DFT results

[rev-vdW-DF2 on r2SCAN+rVV10 geometries] glassy TeO2, reaction Te-O + H2O → Te-OH + H-O of one molecule with one Te-O bond, on average for 3 bonds taken as representative (remark: barely checked against measurements; a learned potential made the glass; probably about 0.2 eV too low, to judge by coupled cluster on molecules; many such bonds gave no path; at some sites the attacked bond doesn't fully break): transition-state energy (relative to the free gas and the empty glass) = 1.12 eV, activation barrier (from the molecule's lowest state beside the bond) = 1.15 eV
[HSE06] zinc-blende Si0.5Ge0.5, pair made of a vacancy on the Ge sublattice and B replacing Ge (VGe–BGe), ordered-alloy cell, N↑ − N↓ equivalent to 1 μB with defect charge 0 and 0 μB with defect charge -1 (remark: the same atoms are lower as another defect; the spin is unsure; a lower electronic state was found; from an extrapolated curve; such barriers missed their lab check, and real ones can be far lower): classical capture barrier from the configuration-coordinate curves (hole capture at charge -1) = 0.00 eV, Marcus capture barrier (hole capture at charge -1) = 0.01 eV
[r2SCAN+rVV10] amorphous SnO2, reaction Sn-O + H2 → Sn-H + H-O of one molecule with one Sn-O bond, at one 1.93 Å bond picked for a low transition state and for a low product, with the attacked Sn bonded to 5 O, and the leaving O to 2 Sn at an angle of 128° to the bond (remark: this method missed its lab check on reaction energies; a learned potential made the glass; the search is unsure in glasses with a metal; reducing the cations instead may be far more favourable; the attacked bond doesn't fully break): free energy of reaction (each gas at 1 bar, 25 °C) = -0.24 eV, free energy of reaction (each gas at 1 bar, 400 °C) = 0.24 eV, free energy of reaction (each gas at 1 bar, 900 °C) = 0.88 eV
[r2SCAN] amorphous oxide with a metal composition of In:Ga:Zn = 1:4:1, O atom (bonded to 1 In, 1 Ga and 2 Zn; 2.58 Å from the defect) at interstitial H (charge -1; as H on metal; nearest metals Ga at 1.7 Å, Zn at 1.9 Å, Zn at 2.6 Å, Ga at 3.1 Å and Ga at 3.3 Å) (remark: such values missed their lab check; a learned potential made the glass; usually not the lowest form at this charge; the sign means little, as η is near 1): quadrupole coupling C_Q of ¹⁷O = -3.11 MHz, field-gradient asymmetry η = 0.97